Q: What does r2SCAN give for UPdSn intermetallic (P63/mmc)?
A: The mean Bader basin volume (U) is 21.0 Å³, the mean Bader basin volume (Pd) is 20.3 Å³ and the mean Bader basin volume (Sn) is 21.4 Å³.

Task: estimate the r2SCAN result for Mg2MnRhAs2 (magnesium manganese rhodium arsenide) (Ibam).
Answer: mean Bader basin volume (Mg) 6.2 Å³, mean Bader basin volume (Mn) 12.5 Å³, mean Bader basin volume (Rh) 19.9 Å³ and mean Bader basin volume (As) 28.7 Å³

Q: What does r2SCAN give for KRu2O6 (potassium ruthenium oxide) (P-31m)?
A: The mean Bader basin volume (K) is 20.7 Å³, the mean Bader basin volume (Ru) is 9.8 Å³ and the mean Bader basin volume (O) is 15.3 Å³.

Q: What does r²SCAN+U give for BaCr(PO4)2 (C2/m)?
A: The mean Bader basin volume (Ba) is 24.7 Å³, the mean Bader basin volume (Cr) is 6.7 Å³, the mean Bader basin volume (P) is 2.8 Å³ and the mean Bader basin volume (O) is 15.0 Å³.